Computed values

According to HSE06, a Mg–P defect pair (Mg_Ga–P_N) in hexagonal gallium nitride (charge 0, spin 1/2, about C3v symmetry, nucleus: P with 3 Ga at 2.23 Å and 1 Mg at 2.49 Å, part of the defect and with the most spin) (remark: the isotropic part lacks core polarization) has a principal ³¹P hyperfine value (smallest in size) of -59.8 MHz, a principal ³¹P hyperfine value (middle in size) of -59.8 MHz and a principal ³¹P hyperfine value (largest in size) of 588 MHz.